SiHCH₂CHCH₂* decomposition to CH₂CHCH₂* + SiH* on an Si-terminated IrSi(011) slab with axes labelled so that b < a < c / harmonic transition-state theory on rev-vdW-DF2 (remark: this method missed its lab check on barriers) / lg(k_fwd/s⁻¹) at 200 °C 7.1 / lg(k_fwd/s⁻¹) at 300 °C 8.4 / lg(k_fwd/s⁻¹) at 400 °C 9.3 / log10 of the reverse rate coefficient in s⁻¹ per surface site at 300 °C, for unit coverages of the reacting species 9.0
the reaction SiClF3* → SiClF2* + F* on Si/Ti-terminated C54-TiSi2(131) (axes a < b < c) / harmonic transition-state theory on RPBE//rev-vdW-DF2 (remark: DFT didn't follow the whole path) / lg(k_fwd/s⁻¹) at 200 °C 7.8 / lg(k_fwd/s⁻¹) at 300 °C 8.6 / lg(k_fwd/s⁻¹) at 400 °C 9.1 / log10 of the reverse rate coefficient in s⁻¹ per surface site at 300 °C, for unit coverages of the reacting species -4.8 / log10 of the reactive sticking probability at 300 °C -7.7
SiH₂OC(CF₃)(CHC(CF₃)(O))* → hfac* + SiH₂* on Rh(211), hfac: hexafluoroacetylacetonate / harmonic transition-state theory on rev-vdW-DF2 (remark: this method missed its lab check on barriers; further bonds break past the saddle) / lg(k_fwd/s⁻¹) at 200 °C 11.5 / lg(k_fwd/s⁻¹) at 300 °C 11.7 / lg(k_fwd/s⁻¹) at 400 °C 11.8 / log10 of the reverse rate coefficient in s⁻¹ per surface site at 300 °C, for unit coverages of the reacting species 8.0
reaction Ru(chd)(CO)* → Ru(CO)* + chd* on Ru/Si-terminated CsCl-type RuSi(110), chd: 1,3-cyclohexadiene / harmonic transition-state theory on RPBE//rev-vdW-DF2 (remark: the path may rise further; only an estimate, as no saddle converged) / lg(k_fwd/s⁻¹) at 200 °C -4.7 / lg(k_fwd/s⁻¹) at 300 °C -1.6 / lg(k_fwd/s⁻¹) at 400 °C 0.5 / log10 of the reverse rate coefficient in s⁻¹ per surface site at 300 °C, for unit coverages of the reacting species 8.7
the reaction AlH3(N(CH3)3)* → AlH2(N(CH3)3)* + H* on Al-terminated θ-CuAl2(001) / harmonic transition-state theory on r2SCAN+rVV10//rev-vdW-DF2 (remark: the same calculation in rev-vdW-DF2 missed its lab check on barriers) / lg(k_fwd/s⁻¹) at 200 °C 7.0 / lg(k_fwd/s⁻¹) at 300 °C 8.2 / lg(k_fwd/s⁻¹) at 400 °C 9.0 / log10 of the reverse rate coefficient in s⁻¹ per surface site at 300 °C, for unit coverages of the reacting species 11.0 / log10 of the reactive sticking probability at 300 °C 0.0
formation of NHNH* and H* from NH₂NH* on the Mo/N-terminated β-Mo₂N(001) slab / harmonic transition-state theory on rev-vdW-DF2 (remark: this method missed its lab check on barriers) / lg(k_fwd/s⁻¹) at 200 °C 6.5 / lg(k_fwd/s⁻¹) at 300 °C 7.7 / lg(k_fwd/s⁻¹) at 400 °C 8.5 / log10 of the reverse rate coefficient in s⁻¹ per surface site at 300 °C, for unit coverages of the reacting species -0.7
scission of surface-bound CH₂C(C)O into surface-bound CH₂CO and a carbon adatom on Pt(111) / harmonic transition-state theory on rev-vdW-DF2 (remark: this method missed its lab check on barriers) / lg(k_fwd/s⁻¹) at 200 °C 6.1 / lg(k_fwd/s⁻¹) at 300 °C 7.3 / lg(k_fwd/s⁻¹) at 400 °C 8.1 / log10 of the reverse rate coefficient in s⁻¹ per surface site at 300 °C, for unit coverages of the reacting species 3.9
the reaction CH2CHCHC* → CHCHCHC* + H* on Co/Si-terminated CoSi(100) / harmonic transition-state theory on RPBE//rev-vdW-DF2 / lg(k_fwd/s⁻¹) at 200 °C 10.2 / lg(k_fwd/s⁻¹) at 300 °C 10.7 / lg(k_fwd/s⁻¹) at 400 °C 11.0 / log10 of the reverse rate coefficient in s⁻¹ per surface site at 300 °C, for unit coverages of the reacting species 10.9
surface reaction Hf(N(CH₃)₂)(NH)(ads) → Hf(NH)(ads) + N(CH₃)₂(ads) on HfN(100), Hf/N-terminated / harmonic transition-state theory on optB88-vdW//rev-vdW-DF2 (remark: the same calculation in rev-vdW-DF2 missed its lab check on barriers; the program warned about an electronic state) / lg(k_fwd/s⁻¹) at 200 °C -0.7 / lg(k_fwd/s⁻¹) at 300 °C 1.7 / lg(k_fwd/s⁻¹) at 400 °C 3.3 / log10 of the reverse rate coefficient in s⁻¹ per surface site at 300 °C, for unit coverages of the reacting species 8.7
CH₃CHCH* → CH₂CHCH* + H* on Ni/Si-terminated NiSi(111) / harmonic transition-state theory on optB88-vdW//rev-vdW-DF2 (remark: the same calculation in rev-vdW-DF2 missed its lab check on barriers) / lg(k_fwd/s⁻¹) at 200 °C -2.9 / lg(k_fwd/s⁻¹) at 300 °C -0.2 / lg(k_fwd/s⁻¹) at 400 °C 1.8 / log10 of the reverse rate coefficient in s⁻¹ per surface site at 300 °C, for unit coverages of the reacting species 0.3
reaction Ir(Me-amd)(CO)2* → Ir(Me-amd)(CO)* + CO* on Ir(111), Me-amd: N,N'-dimethylacetamidinate / harmonic transition-state theory on r2SCAN+rVV10//rev-vdW-DF2 (remark: the same calculation in rev-vdW-DF2 missed its lab check on barriers) / lg(k_fwd/s⁻¹) at 200 °C 10.0 / lg(k_fwd/s⁻¹) at 300 °C 9.9 / lg(k_fwd/s⁻¹) at 400 °C 9.8 / log10 of the reverse rate coefficient in s⁻¹ per surface site at 300 °C, for unit coverages of the reacting species 7.5 / log10 of the reactive sticking probability at 300 °C 0.0
CCHCHO* + O* → CCHCO* + OH* on Ru(0001) / harmonic transition-state theory on rev-vdW-DF2 (remark: this method missed its lab check on barriers) / log10 of the forward reaction rate per site in s⁻¹ at unit coverages and 200 °C -3.1 / log10 of the forward reaction rate per site in s⁻¹ at unit coverages and 300 °C -0.3 / log10 of the forward reaction rate per site in s⁻¹ at unit coverages and 400 °C 1.6 / log10 of the reverse rate coefficient in s⁻¹ per surface site at 300 °C, for unit coverages of the reacting species 3.8
dissociation of adsorbed TaCl₅ into TaCl₄* and Cl* on Si-terminated TaSi₂(101̄2) / harmonic transition-state theory on rev-vdW-DF2 (remark: this method missed its lab check on barriers) / lg(k_fwd/s⁻¹) at 200 °C 10.2 / lg(k_fwd/s⁻¹) at 300 °C 10.7 / lg(k_fwd/s⁻¹) at 400 °C 11.0 / log10 of the reverse rate coefficient in s⁻¹ per surface site at 300 °C, for unit coverages of the reacting species 6.3 / log10 of the reactive sticking probability at 300 °C 0.0
the reaction SiO* → O* + Si* on Mo(110) / harmonic transition-state theory on rev-vdW-DF2 (remark: this method missed its lab check on barriers) / lg(k_fwd/s⁻¹) at 200 °C 12.1 / lg(k_fwd/s⁻¹) at 300 °C 12.2 / lg(k_fwd/s⁻¹) at 400 °C 12.3 / log10 of the reverse rate coefficient in s⁻¹ per surface site at 300 °C, for unit coverages of the reacting species 4.2 / log10 of the reactive sticking probability at 300 °C 0.0
the reaction Ti(N(CH3)2)2Cl2* + AlI3* → Ti(N(CH3)2)2Cl* + AlClI3* on Al-terminated Al3Ti(110) / harmonic transition-state theory on optB88-vdW//rev-vdW-DF2 (remark: the same calculation in rev-vdW-DF2 missed its lab check on barriers; the program warned about an electronic state; only an estimate, as no saddle converged; further bonds break past the saddle) / log10 of the forward reaction rate per site in s⁻¹ at unit coverages and 200 °C -0.3 / log10 of the forward reaction rate per site in s⁻¹ at unit coverages and 300 °C 2.2 / log10 of the forward reaction rate per site in s⁻¹ at unit coverages and 400 °C 3.9
WCl₆* + B* → WCl₅* + BCl* on W(110) / harmonic transition-state theory on optB88-vdW//rev-vdW-DF2 (remark: the same calculation in rev-vdW-DF2 missed its lab check on barriers; only an estimate, as no saddle converged; further bonds break past the saddle) / log10 of the forward reaction rate per site in s⁻¹ at unit coverages and 200 °C 6.1 / log10 of the forward reaction rate per site in s⁻¹ at unit coverages and 300 °C 7.3 / log10 of the forward reaction rate per site in s⁻¹ at unit coverages and 400 °C 8.1 / log10 of the reverse rate coefficient in s⁻¹ per surface site at 300 °C, for unit coverages of the reacting species -20.9